With DD-RSH-CAM, we obtain for Rh on Zr's site in ZrSiO4 in I41/amd a d_min(Rh–O), q = +3 of 1.85 Å, a distance of the Rh atom from the lattice site, charge +3 of 0.52 Å, a d_min(Rh–O), q = 0 of 1.92 Å, a distance of the Rh atom from the lattice site, charge 0 of 0.51 Å, a d_min(Rh–O), q = -1 of 1.96 Å and a distance of the Rh atom from the lattice site, charge -1 of 0.48 Å.